{"compound": "tetragonal Sr2NiRhO6", "space_group": "I4/m", "method": "r2SCAN+U", "O c-axis RMS displacement at 298 K [Å]": 0.105, "298 K rms displacement ⟨u_⊥c²⟩^(1/2) of oxygen atoms [Å]": 0.096}
{"compound": "Li16Nb2ON8", "space_group": "R-3", "method": "r²SCAN", "N c-axis RMS displacement at 298 K [Å]": 0.077, "298 K rms displacement ⟨u_⊥c²⟩^(1/2) of nitrogen atoms [Å]": 0.078}
{"compound": "pyroxene NaGe2VO6", "method": "r2SCAN+U", "rms displacement u_rms of V along [100] at T = 298 K [Å]": 0.063, "rms displacement of V along the b axis at 298 K [Å]": 0.066, "V c-axis RMS displacement at 298 K [Å]": 0.066, "rms displacement u_rms of O along [100] at T = 298 K [Å]": 0.082, "rms displacement of O along the b axis at 298 K [Å]": 0.092, "O c-axis RMS displacement at 298 K [Å]": 0.087}
{"compound": "AgRh(PO4)2", "space_group": "P-1", "method": "r²SCAN", "rms displacement u_rms of P along [100] at T = 298 K [Å]": 0.066, "rms displacement of P along the b axis at 298 K [Å]": 0.067, "P c-axis RMS displacement at 298 K [Å]": 0.076, "rms displacement u_rms of O along [100] at T = 298 K [Å]": 0.094, "rms displacement of O along the b axis at 298 K [Å]": 0.095, "O c-axis RMS displacement at 298 K [Å]": 0.092}
{"compound": "tetragonal GaTiSbO6", "space_group": "P42nm", "method": "r²SCAN", "O c-axis RMS displacement at 298 K [Å]": 0.062, "298 K rms displacement ⟨u_⊥c²⟩^(1/2) of oxygen atoms [Å]": 0.072}
{"compound": "Sr2Al6O11", "space_group": "Pnnm", "method": "r²SCAN", "rms displacement u_rms of O along [100] at T = 298 K [Å]": 0.083, "rms displacement of O along the b axis at 298 K [Å]": 0.084, "O c-axis RMS displacement at 298 K [Å]": 0.083}
{"compound": "rambergite (MnS)", "method": "r²SCAN", "Mn c-axis RMS displacement at 298 K [Å]": 0.133, "298 K rms displacement ⟨u_⊥c²⟩^(1/2) of manganese atoms [Å]": 0.130, "S c-axis RMS displacement at 298 K [Å]": 0.125, "298 K rms displacement ⟨u_⊥c²⟩^(1/2) of sulfur atoms [Å]": 0.123}
{"compound": "V3PN", "space_group": "Cmcm", "method": "r²SCAN", "rms displacement u_rms of V along [100] at T = 298 K [Å]": 0.065, "rms displacement of V along the b axis at 298 K [Å]": 0.074, "V c-axis RMS displacement at 298 K [Å]": 0.058, "rms displacement u_rms of P along [100] at T = 298 K [Å]": 0.057, "rms displacement of P along the b axis at 298 K [Å]": 0.068, "P c-axis RMS displacement at 298 K [Å]": 0.062}
{"compound": "Rb2MnP2S6", "space_group": "P21/c", "method": "r2SCAN+rVV10", "rms displacement u_rms of P along [100] at T = 298 K [Å]": 0.103, "rms displacement of P along the b axis at 298 K [Å]": 0.123, "P c-axis RMS displacement at 298 K [Å]": 0.120, "rms displacement u_rms of S along [100] at T = 298 K [Å]": 0.123, "rms displacement of S along the b axis at 298 K [Å]": 0.154, "S c-axis RMS displacement at 298 K [Å]": 0.149}
{"compound": "monoclinic SrCaMnGaO5", "space_group": "C2", "method": "r2SCAN+U", "rms displacement u_rms of Mn along [100] at T = 298 K [Å]": 0.089, "rms displacement of Mn along the b axis at 298 K [Å]": 0.054, "Mn c-axis RMS displacement at 298 K [Å]": 0.054, "rms displacement u_rms of Ga along [100] at T = 298 K [Å]": 0.064, "rms displacement of Ga along the b axis at 298 K [Å]": 0.073, "Ga c-axis RMS displacement at 298 K [Å]": 0.073}
{"compound": "Sr5Ga2N4", "space_group": "Cmce", "method": "r²SCAN", "rms displacement u_rms of N along [100] at T = 298 K [Å]": 0.100, "rms displacement of N along the b axis at 298 K [Å]": 0.086, "N c-axis RMS displacement at 298 K [Å]": 0.092}
{"compound": "triclinic Tb6OsI10", "space_group": "P-1", "method": "r2SCAN+rVV10", "rms displacement u_rms of I along [100] at T = 298 K [Å]": 0.142, "rms displacement of I along the b axis at 298 K [Å]": 0.138, "I c-axis RMS displacement at 298 K [Å]": 0.137}